ordered Mg0.5Zn0.5Se (P-4m2), phosphorus incorporated on the magnesium sublattice, alloy with ordered site occupancies
functional: r²SCAN+rVV10
local moment on the P atom (charge 0, in its PAW sphere): 0.30 μB

ordered In0.25Al0.75As (P-43m), phosphorus incorporated on the aluminum sublattice, alloy with ordered site occupancies
functional: DFT (r2SCAN)
local moment on the P atom (charge -1, in its PAW sphere): 0.20 μB